Computed values

r2SCAN gives substitutional lithium on the bismuth site in MgBi2O6 [No. 136] (substitution level 1/8) a substitution energy of 5.6 eV.
r2SCAN predicts that Rh3Sn4 [No. 166] has a volume of 20 Å³/atom.
HSE06+D3 predicts that an isolated sheet of Hf3S4Se2 [No. 157] (3 ML) has a calculated smallest direct gap of 2.329 eV.
r2SCAN gives InAl2P3 [No. 9] a transverse speed of sound in a polycrystal of 3.732 km/s and an elastic Debye temperature of 440.9 K.